DFT results

Task: estimate the r2SCAN+rVV10 result for a perovskite SrZrO3 supercell of 8 formula units with 1 Zr replaced by Al and another 1 by Nb (most stable configuration found, cell and ions fully relaxed, P-1 symmetry) (remark: not checked against measurements).
Answer: fraction of O character at the top of the valence band 0.96, normalized projection of the CBM onto Nb atoms 0.57, normalized projection of the CBM onto Zr atoms 0.27 and normalized projection of the CBM onto O atoms 0.13

Q: What does r2SCAN+rVV10 give for a rutile TiO2/GeO2 (101) superlattice (layers alternately 1 and 3 cation planes thick, unstressed cell, SG P21/c) (remark: not checked against measurements)?
A: The fraction of O character at the top of the valence band is 0.99, the normalized projection of the CBM onto Ti atoms is 0.80, the normalized projection of the CBM onto Ge atoms is 0.12 and the normalized projection of the CBM onto O atoms is 0.08.